## intermetallic PdNiIn₂Bi in P3m1, (112̄0) surface, 8.9 Å thin film
r2SCAN+rVV10 results
density of states within about 0.2 eV of the Fermi level: 0.454 states/eV per atom

## intermetallic TaMn₄Zn in F4̄3m, neutral Zn antisite on the Ta site, supercell of 24 atoms
HSE results
spin polarisation near the Fermi level: -27.06 %

## In₆Al₂N₅P₃ in P1
GGA-PBEsol results
remark: doubtful: it relaxed to a cell whose proportions differ from the given one's by over 8%
density of states within about 0.4 eV of the Fermi level: 0.039 states/eV per atom

## ZrW2MoN2 in P4mm
HSE results
bulk modulus: 283 GPa

## TiNbCSn in P3̄m1, neutral Ti antisite on the Nb site, 32-atom supercell, referenced to the pure elements
OFR2 results
remark: doubtful: it includes the strain energy of another functional's geometry
formation energy: -0.68 eV

## La8Sb5Te in I-4, neutral Sb vacancy (site 1 of 2), 28-atom cell
GGA-PBEsol results
density of states within about 0.4 eV of the Fermi level: 0.999 states/eV per atom

## beryllium cadmium zinc sulfide (BeCdZn₂S₄) in Cm, neutral S vacancy (site 6 of 8), 32-atom supercell, referenced to the pure elements
PET-OMat-S (machine-learned potential) results
formation energy: 2.90 eV

## Hf₂Sn₂S₅Se₃ in Pm, neutral Sn antisite on the S site (site 2 of 5), 24-atom supercell, referenced to the pure elements
mBEEF results
remark: doubtful: it includes the strain energy of another functional's geometry
formation energy: 4.28 eV